Computed values

Task: estimate the PBEsol+D3 result for LiHgSeI [R3m].
Answer: formation energy -0.79 eV per atom

Task: estimate the DFT (PBEsol) result for CsGaTe2 [P-1].
Answer: formation energy -0.70 eV per atom

Q: What does BEEF-vdW give for Cs2HgI [Cmcm]?
A: The formation energy is -0.98 eV per atom.

Task: estimate the SCAN+rVV10 result for K3LaTb2S6 [C2/m] (remark: doubtful: it includes the strain energy of another functional's geometry).
Answer: formation energy -2.22 eV per atom

Q: What does DFT (LDA) give for Li3Nb2VCo3Al3 [Imm2]?
A: The formation energy is -0.37 eV per atom.

Task: estimate the hybrid DFT (HSE06) result for WTaRh6 [P-6m2] (remark: doubtful: it includes the strain energy of another functional's geometry).
Answer: formation energy -0.56 eV per atom

Q: What does DFT (r2SCAN) give for Nb2Ga [I4/mmm]?
A: The formation energy is -0.24 eV per atom.

Task: estimate the hybrid DFT (HSE06) result for MgY2Ag [P4mm] (remark: doubtful: it includes the strain energy of another functional's geometry).
Answer: formation energy -0.13 eV per atom

Task: estimate the hybrid DFT (HSE06) result for YHfInAl [P4mm].
Answer: formation energy -0.38 eV per atom

Task: estimate the hybrid DFT (HSE06) result for Sr2TlTaO6 [Fm-3m].
Answer: formation energy -2.41 eV per atom

Task: estimate the MS-PBEl result for Sc3In3AlGaN8 [P2/m] (remark: doubtful: it includes the strain energy of another functional's geometry).
Answer: formation energy -0.62 eV per atom

Task: estimate the hybrid DFT (HSE06) result for Hf4RhZn [P4/mmm].
Answer: formation energy -0.46 eV per atom